RPBE ΔSCF on r2SCAN+rVV10 geometries run on Ir(111) (clean surface), surface Ir atom (bonded to 9 Ir, and to N of the adsorbate; level with the adsorbate-free surface's top heavy atom) beside intact adsorbed pyrrole, surface coverage 0.98 nm⁻² (remark: its lab check passed, but had no case like this) finished: binding energy of the Ir 4f7/2 photoemission line (zero at the Fermi level, calibrated using one measured line) = 60.65 eV, iridium 4f7/2 core-electron binding energy shift (ΔCEBE) from the same level in the substrate = -0.16 eV